We ran PBEsol (partly with r²SCAN force constants) + T-matrix and Boltzmann transport on Mg on Zr's site in monoclinic ZrO2 (P21/c) (charge -2, no free-carrier scattering, 1e20 defects/cm³, averaged over directions) (remark: the same calculation in r2SCAN missed its lab check on dopants that give free carriers; the defect's scattering is probably a little low; the host's anharmonic force constants fit less well than usual) and found that its κ<sub>lat</sub> at 300 K with boundary scattering (L = 20 nm) is 4.64 W/(m·K), its κ<sub>lat</sub> at 300 K with boundary scattering (L = 100 nm) is 6.58 W/(m·K) and its κ<sub>lat</sub> at 300 K with boundary scattering (L = 1000 nm) is 8.51 W/(m·K).
When the Ni vacancy on Al/Ni-terminated D513 Ni2Al3(01-11) (ideal cut, lowest-energy termination) is calculated with PBEsol (remark: the same calculation in r2SCAN missed its lab check on pure metals' adatoms; a lower path may exist; this ideal face wouldn't be stable in equilibrium), the migration energy perpendicular to [100] is 2.67 eV.
We ran DLPNO-CCSD(T)/CBS//B3LYP-D4 plus ωB97M-V/SMD solvation on the aqueous-phase scission of the Si-O linkage by OH⁻ in the Si(CH<sub>3</sub>)<sub>3</sub>-OSiH<sub>3</sub> cluster representing an organosilicate low-κ dielectric (3 additional explicit water molecules, 1 M etchant, associative mechanism) (remark: this method missed its lab check; the change with temperature is unreliable) and found that its base-10 logarithm of the per-bond Eyring rate in s⁻¹ at 80 °C and an etchant concentration of 1 mol L⁻¹ is -0.1.
When the band of the C-C stretch of CH bonded to two C and Ru (mixed with the bend of CH bonded to two C and Ru; the 3rd highest in wavenumber of 4 such; one mode per cell) at the reacting site after the step aniline → NHPh* + H* (aniline dissociates at a bond to H) on bare (0001)-oriented Ru (in-plane cell area of 1.0 nm²) is calculated with r²SCAN+rVV10 (remark: not checked against measurements; the product may have lower forms), the IR intensity per cell with the field normal to the surface is 0.1 km/mol.
We ran rev-vdW-DF2 on MoO<sub>2</sub>I<sub>2</sub>(a) → MoO<sub>2</sub>I(a) + I(a) on the Mo(321) facet (remark: it probably has a faster way to split) and found that its Mo-I bond length in the transition state (breaking bond) is 3.27 Å, its imaginary frequency of the transition state (magnitude, rigid slab) is 44 cm-1, its Bader charge on the adsorbate in the transition state (net) is -2.22 e and its zero-point energy correction to the forward activation energy is -0.02 eV.
We ran r²SCAN+rVV10 on NH<sub>2</sub> on amorphous Al<sub>2</sub>O<sub>3</sub> with fluorine at 7.2 per nm² (molecular adsorption, coverage 0.90 nm⁻²) (remark: one small patch, and a learned potential made the glass; the surface is metastable, as it has a lower form) and found that its deformation energy of the surface is 0.36 eV, its distortion energy of the adsorbate, E<sub>dist</sub>,ads is 0.04 eV, its E<sub>int</sub> between the deformed adsorbate and surface is -1.90 eV, its non-local van der Waals contribution to the adsorption energy is -0.09 eV, its change in zero-point energy upon adsorption is 0.14 eV and its highest adsorbate harmonic frequency is 3548 cm-1.
When the product complex of the gas-phase protolysis Rh(acac)(cod) + N2H4 → Rh(NH2NH)(cod) + Hacac (singlet; Hacac: acetylacetone (enol), acac: acetylacetonate, cod: 1,5-cyclooctadiene) is calculated with ωB97X-D3(BJ), the relative entropy at 298 K and 1 bar (vs. separated reactants) is -162.1 J/(mol K) and the sum of Hirshfeld atomic charges Σq over the fragment from reactant 1 is -0.11 e.
When a Tc<sub>i</sub> center in c-elemental silicon (charge -1, spin 1, about Td symmetry, nucleus: Tc with 10 Si at 2.44 to 2.72 Å, part of the defect and with the most spin) is calculated with HSE06 (remark: sensitive to the k-mesh), the site spin magnetisation (Voronoi-cell integration) is 0.971 electrons, the local s-channel spin population (PAW-sphere projection) is 0.004 electrons, the integrated p spin density inside the atomic PAW sphere is 0.002 electrons and the atomic d spin population ρ<sub>d</sub> (PAW sphere) is 0.864 electrons.
When Si on Hf's site in HfZrO4 (Pc) (polar orthorhombic phase, Hf and Zr in alternate (001) planes, charge -1, spin 1/2, about C1 symmetry, nucleus: Hf with 7 O at 2.11 to 2.26 Å, 3.28 Å from the atom with the most spin) is calculated with PBEsol on HSE06 geometries, the site spin magnetisation (Voronoi-cell integration) is 0.009 electrons.
We ran DD-r²SCAN on an O<sub>i</sub> center in monoclinic hafnium(IV) oxide (spin-polarized, total moment 1 μB at charge state -1 and 0 μB at charge state -2) (remark: one charge is never the lowest (negative U); such values missed their lab check) and found that its luminescence band width at 0 K for capture of an electron by the defect with charge -1 is 0.63 eV.
When a parallel bilayer of CdI2-type CaCl2 on InSe in AbbA CaB stacking (sites lettered from the bottom, anions in capitals, strained to a common lattice) is calculated with HSE06-D3(BJ) on r²SCAN+rVV10 geometries (remark: not checked against measurements), the electrostatic potential difference (vacuum above minus vacuum below) is 31.7 mV.
When In on Si's site at the intrinsic stacking fault on (111) in SiC (F-43m) (charge -1) is calculated with r²SCAN (VASP) (remark: not checked against measurements; uncertain by about 0.01 eV from the potential step across the fault), the dopant segregation energy at the site closest to the fault plane, taken from the side of the polar fault with the lower dopant energy, negative values meaning segregation is favored is 0.034 eV and the minimum segregation energy over sites near the planar fault, for the side of the polar fault on which the defect has the lower energy, negative if bound to the fault is -0.043 eV.
We ran r²SCAN + defect scattering theory on an Ag<sub>Cu</sub> center in cubic Cu (copper) (Fm-3m) and found that its residual resistivity per atomic percent in the dilute limit is 0.101 μΩ cm per at.%.
We ran HSE06 ΔSCF on r²SCAN geometries on an O atom (of a hydroxyl; neighbours In at 2.25 Å (which has 5 O), In at 2.27 Å (6 O), In at 2.34 Å (6 O); H at 0.994 Å; 0.99 Å from the defect) at interstitial H (charge -1; as a hydroxyl; nearest metals Zn at 2.6 Å, In at 2.7 Å, In at 2.8 Å, Zn at 2.9 Å and Zn at 2.9 Å) in amorphous indium zinc oxide with an atomic In:Zn ratio of 1:3 (remark: a learned potential made the glass; it may ionize in a larger cell; metals trap two of the electrons, and in HSE06 such forms are almost never as stable as charge +1; without the cell's charged background, about 0.2 eV higher per unit of positive charge) and found that its ΔBE(O 1s) relative to the O mean in the defect-free film is 1.26 eV.
We ran r2SCAN on Th segregant at the coincidence interface between Ir(111) and β-Si<sub>3</sub>N<sub>4</sub>(0001) (solute replacing the most open Ir atom, one per 1.60 nm², 25:3 surface-cell coincidence, 30° rotation, strain on Si<sub>3</sub>N<sub>4</sub> 3.2% and 3.2%) (remark: not checked against measurements; an idealized interface, with no sites tried inside the Si3N4; the solute relaxes over 1 Å off that site) and found that its dopant or impurity segregation energy, bulk Ir substitutional site as zero (negative if trapped) is -5.85 eV.
When the reaction O-GaMe2* + H2O → O-GaMe(OH)* + CH4 (co-reactant's ligand exchange; following O-H* + GaMe3 → O-GaMe2* + CH4; the grafted Ga is bonded to two O of the surface) on amorphous InGaZnO<sub>4</sub> with an areal OH density of 6.9 groups/nm² (A = 1.16 nm² per surface cell) is calculated with transition-state theory on HSE06-D3(BJ)//r²SCAN+rVV10 (remark: r2SCAN+rVV10 missed its lab check on barriers; a lower path may exist; one patch of a glass that a learned potential made; other bonds change too; the barrier may be largely the molecule's release from another site), the log10 of the rate coefficient in s⁻¹ for crossing the barrier out of the adsorbed state at 400 °C is 2.2.
We ran LAK on fluorite-type lutetium dihydride (r2SCAN-relaxed structure) and found that its Sharvin conductance per unit area through the (001) plane is 0.496 ×10¹⁵ S/m², its Sharvin conductance per unit area through the (110) plane is 0.534 ×10¹⁵ S/m² and its Sharvin conductance per unit area through the (111) plane is 0.567 ×10¹⁵ S/m².
When the reaction Si-H + NH3 → Si-NH2 + H2 of one molecule with one Si-H bond in Si<sub>36</sub>N<sub>22</sub>C<sub>28</sub>H<sub>54</sub> model of a-SiCN:H at 39 at% H (attack at Si bearing 1 H and 3 N, leaving H attached to 1 Si, one 1.47 Å bond chosen as representative) is calculated with transition-state theory on r²SCAN+rVV10 (remark: not checked against measurements; the glass is a bond-switching model; no tunnelling or back reaction), the log10 prefactor (s⁻¹, incl. ZPE term, 25 °C) is 12.7, the intrinsic rate constant at 400 °C with the molecule in place at the bond (log10 of the value in s⁻¹) is -5.0, the base-10 logarithm of the per-bond reaction rate in s⁻¹ under equilibrium with the gas phase (p = 1 bar, T = 400 °C) is -7.1, the log10 prefactor (s⁻¹, incl. ZPE term, 400 °C) is 11.3, the intrinsic rate constant at 900 °C with the molecule in place at the bond (log10 of the value in s⁻¹) is 1.5 and the base-10 logarithm of the per-bond reaction rate in s⁻¹ under equilibrium with the gas phase (p = 1 bar, T = 900 °C) is -1.5.
We ran vdW-DF2 on benzene adsorbed on bare cubic TaN(100), distorted (coverage 0.65 per nm², intact) (remark: the same calculation in r2SCAN+rVV10 missed its lab check; the thin slab distorts; the surface is metastable, as it has a lower form) and found that its E<sub>slab</sub>+ads − E<sub>slab</sub> − E<sub>ads</sub>,free is -0.80 eV.
When the reaction 2 Ru(chd)(CO)3(g) + 3 SiH2I2(g) → Ru2Si3(s) + 2 chd(g) + 6 CO(g) + 3 H2(g) + 3 I2(g) (chd: 1,3-cyclohexadiene) is calculated with r²SCAN+rVV10//rev-vdW-DF2 (remark: this method missed its lab check, putting depositions too far uphill), the reaction energy without zero-point or thermal corrections is 6.87 eV, the Gibbs reaction energy at 200 °C, all gases at 1 bar each is 0.79 eV, the Gibbs reaction energy at 300 °C, all gases at 1 bar each is -0.36 eV and the Gibbs reaction energy at 400 °C, all gases at 1 bar each is -1.50 eV.
When the halfway point of 1/6[11-2] slip on the (111) plane of cubic Au (gold) (Fm-3m) (short-period supercell) is calculated with PBEsol on r²SCAN geometries (remark: not checked against measurements), the generalized stacking fault energy is 90.1 mJ/m².
When AlMe3 adsorbed on bare anatase TiO2(001) (molecular adsorption, coverage 0.78 nm⁻²) is calculated with RPBE-D3//r²SCAN+rVV10 (remark: not checked against measurements; the real surface's reconstruction is left out; at best metastable, as a reacted form is lower in r2SCAN+rVV10; a bond of the surface opens), the energy of adsorption from one-half of an isolated hexamethyldialuminum molecule is -1.72 eV.
When the gas-phase dissociative ionization e⁻ + Si2Me6 → SiMe2(SiMe3) + CH3⁺ + 2 e⁻ is calculated with CCSD(T)//ωB97X-D3(BJ) (remark: not checked against measurements), the thermodynamic threshold (T = 0 K) is 13.55 eV.
When the gas-phase dissociation SeOF4⁻ → SeF4⁻ + O is calculated with ωB97M-V//ωB97X-D3(BJ) (remark: not checked against measurements; unsure, as CCSD(T) disagrees), the dissociation energy at 0 K is 3.26 eV.
When trivalent Si center back-bonded to two Si atoms and one O atom near the interface of Si(001)/SiO<sub>2</sub>/HfO<sub>2</sub> (0.6 Å into the Si from interface 1, the upper (001) face of Si against SiO2, total charge 0, reaction: Si-H → bare Si + H in a nearby bond) is calculated with RPBE + transition-state theory with a kT/h prefactor (remark: one path at one site in one model; the products have a lower arrangement; the same calculation in HSE06 missed its lab check), the log10(k<sub>rev</sub>/s⁻¹) with zero-point energy correction at 125 °C is 5.8 and the log10(k<sub>rev</sub>/s⁻¹) with zero-point energy correction at 400 °C is 9.0.
When the gas-phase reaction GeH2Me2 → GeH2Me + Me is calculated with PBE0-D3(BJ), the Ge-L bond length in the reactant (L = leaving ligand, bound through C) is 1.948 Å, the total Mayer-Wiberg bond order to the leaving ligand is 0.94, the relaxed force constant of the breaking bond is 261 N/m, the Q<sub>Bader</sub>(L), L = leaving ligand, reactant geometry is -0.37 e and the vertical bond dissociation energy, electronic energy only is 374 kJ mol⁻¹.
We ran ωB97M-V//ωB97X-D3(BJ) on the gas-phase dissociation FeF2 → FeF + F (remark: not checked against measurements; a ground state's spin is unsure) and found that its bond dissociation energy D_0 is 5.81 eV.
We ran r²SCAN with HSE06 band edges on a H<sub>Ge</sub> center in zinc-blende Ge<sub>0.5</sub>Si<sub>0.5</sub> (F-43m) (remark: such peaks were too low in GaN) and found that its PL band maximum ħω_max for radiative capture of a CBM electron in charge state 0 is 0.37 eV.
When gaseous TaCl3 (10 Pa in 100 Pa N<sub>2</sub>) is calculated with unimolecular rate theory on r²SCAN-D4//PBE0-D3(BJ) (remark: the same calculation in ωB97M-V missed its lab check on main-group rates; the fastest channel needs a change of spin, so may be far slower; a ground state's spin is unsure), the log10 of the upper limit to the total single-step unimolecular decomposition rate in s⁻¹ at 100 °C is -50.7, the log10 of the upper limit to the total single-step unimolecular decomposition rate in s⁻¹ at 200 °C is -37.2, the log10 of the upper limit to the total single-step unimolecular decomposition rate in s⁻¹ at 300 °C is -28.5 and the log10 of the upper limit to the total single-step unimolecular decomposition rate in s⁻¹ at 400 °C is -22.5.
We ran PBEsol on the polar Pca2₁ phase of HfO<sub>2</sub> with 6.25 cat.% Si ((111) film, -1% biaxial strain, Hf<sub>30</sub>Si<sub>2</sub>O<sub>64</sub> SQS cell, single domain, axis 1 = long axis, axis 3 ∥ P (fluorite reference)) (remark: not checked against measurements) and found that its clamped-film piezoelectric coefficient d<sub>33</sub>,f along the film normal is -3.11 pm/V.
We ran PBEsol on BaTiO3 (P4mm) (tetragonal perovskite structure, in tension along [110], other stresses relaxed) (remark: in r2SCAN the structure is unstable, or nearly so, even before it's strained) and found that its true stress at 30% elongation is 46.3 GPa, its true stress at 32.5% elongation is 47.6 GPa, its true stress at 35% elongation is 48.7 GPa, its true stress at 37.5% elongation is 49.4 GPa, its true stress at 40% elongation is 49.8 GPa and its true stress at 42.5% elongation is 49.9 GPa.
We ran harmonic transition-state theory on rev-vdW-DF2 on the reaction CoH(PF3)4* → CoH(PF3)3* + PF3* on Si-terminated CoSi2(111) (remark: this method missed its lab check on barriers) and found that its log10(k<sub>f</sub>/s⁻¹) at 200 °C is -3.0, its log10(k<sub>f</sub>/s⁻¹) at 300 °C is 0.0, its log10(k<sub>f</sub>/s⁻¹) at 400 °C is 2.1, its log10 of the reverse rate constant in s⁻¹ at 300 °C, per site at unit coverages is -11.7 and its base-10 logarithm of the reactive sticking coefficient at 300 °C is -13.2.